First-principles data

## W(CO)<sub>5</sub> adsorbate on the silicon-terminated (112) face of tetragonal-phase WSi<sub>2</sub>
r²SCAN+rVV10//rev-vdW-DF2 results
remark: the same calculation in rev-vdW-DF2 missed its lab check
formation energy w.r.t. W(s) + CH<sub>4</sub>(g) + H<sub>2</sub>O(g) + H<sub>2</sub>(g): 9.67 eV

## CH<sub>2</sub>C adsorbate on the silicon-terminated (112) face of tetragonal-phase MoSi<sub>2</sub>
RPBE//rev-vdW-DF2 results
remark: the same calculation in rev-vdW-DF2 missed its lab check; the surface itself rearranges
energy of formation from CH<sub>4</sub>(g) and H<sub>2</sub>(g): 2.75 eV